DFT results

| crystal | space group | method | result |
|---|---|---|---|
| AgTe3 | Im-3m, no. 229 | r2SCAN+rVV10 | magnetic moment per atom 0.00 μ_B/atom |
| AgCuZnSiTe4 | I-4, no. 82 | DD-r2SCANH with spin-orbit coupling | Eg^dir − Eg (DD-r2SCANH) 0.00 eV |